wurtzite GaN (P63mc), In on Ga's site next to Li on Ga's site by HSE06 hybrid DFT -> transition level above valence band (+1/0) 0.07 eV, transition level below conduction band (+1/0) 3.12 eV, transition level above valence band (0/-1) 0.60 eV, transition level below conduction band (0/-1) 2.59 eV, transition level above valence band (-1/-2) 1.19 eV, transition level below conduction band (-1/-2) 2.01 eV
Al10Ge2O19 (Cmc21), (010) surface, ending in AlO2 over Al by r2SCAN meta-GGA -> theoretical gap at face 2.24 eV
CuAl0.9Sc0.1O2 (R-3m), random alloy by r2SCAN meta-GGA -> formation energy -2.3 eV per atom
K3(SeO4)F (I4/mcm, No. 140), Va_{O} by r2SCAN with HSE06 band edges (remark: further charges may be stable) -> unpaired electrons (charge +1) 1, unpaired electrons (charge 0) 0.00
InGaZnO4 (P2/m, No. 10), Va_{O}–Va_{O} pair, an ordered alloy by HSE06 hybrid DFT -> transition level above valence band (+2/0) 2.89 eV, transition level below conduction band (+2/0) 0.10 eV
Ta2Pd3Se8 (Pbam), interstitial H by HSE06 hybrid DFT -> transition level above valence band (+1/0) 0.93 eV, transition level below conduction band (+1/0) 0.30 eV, transition level above valence band (0/-1) 1.04 eV, transition level below conduction band (0/-1) 0.20 eV
Li2In2SiSe6 (Cc, No. 9), In_{Si}, in the growth that favours it most by r2SCAN+rVV10 with HSE06 band edges -> formation energy with Fermi level in mid gap 1.24 eV
La4Ni2Zn3 (10-1) (P2/m, No. 10), top layer Ni, then La by r2SCAN meta-GGA -> tensile surface stress averaged over directions 0.3 N/m